the MgCu$_{2}$Ga$_{3}$(013) surface in Immm was studied in r²SCAN, where its work function φ equals 3.97 eV. Within r²SCAN, the (100) surface of Sc3CuN in Imma is found to have a work function φ of 2.81 eV. the SbTe$_{2}$(01-11) surface in P-3m1 was studied in rev-vdW-DF2, where its work function φ equals 4.64 eV. Within r²SCAN, the Ta$_{2}$NbRu$_{3}$(211) surface in Pmma is found to have a work function φ of 4.35 eV. Within PBEsol, the HfPtGe(112) surface in Pnma is found to have a work function φ of 4.50 eV. Within r²SCAN, the Rh$_{3}$SnB(100) surface in Pm-3m is found to have a work function φ of 4.17 eV. the FePb$_{2}$(112) surface in I4/mcm was studied in r²SCAN, where its work function φ equals 3.87 eV. the C16 Zr$_{2}$Ni(312) surface (spin polarization neglected) was studied in r²SCAN, where its work function φ equals 3.75 eV.